Computed values

| Compound | Symmetry | Case | Method | Interatomic separation r(Si-P) for the 4 P atoms closest to Si [Å] | Si–P stretching force constant for the 4 nearest P neighbors [eV/Å²] |
|---|---|---|---|---|---|
| zinc-blende InP | F-43m | Si on In's site, charge +1 | r²SCAN | 2.31 | 5.8 |